Calculated properties

crystal & symmetry & theory & remark & result \\
\hline
monoclinic Li2MgSnS4 & Pc & r²SCAN & - & formation energy -1.24 eV per atom \\
monoclinic In2Cu2Hf2Se5S & Pm & HSE06 & - & theoretical lowest direct band-gap energy E_dir 0.929 eV \\
trigonal Hf3PtS8 & P-3m1 & PET-MAD-S 1.6 (machine-learned potential) & doubtful: it includes the strain energy of another functional's geometry & formation energy -1.50 eV per atom \\
rhombohedral ordered Hg0.25Cd0.75S & R3m & r²SCAN & - & V/N 25.6 Å³/atom \\